| Crystal | Space group | Theory | Result |
|---|---|---|---|
| tetragonal BeCu2SiTe4 | I-4 | r2SCAN | cell volume per atom 25.0 A^3/atom |
| Ca2NiSi | Pnma | r2SCAN | magnetic moment 0.00 μB/atom |
| monoclinic HgCu2SiTe3Se | Cm | r2SCAN | maximum directional lattice thermal conductivity at room temperature from the Boltzmann transport equation with r2SCAN 1.75 W/m·K |
| AgZnGaTe3 | Cm | HSE06+D3 | magnetic moment 0.00 μB/atom |